DFT results

InAlPAs (P3m1), uniaxial strain ε = -3% along [1-100]
functional: DFT (PBEsol)
calculated lowest direct band-gap energy E_dir: 0.639 eV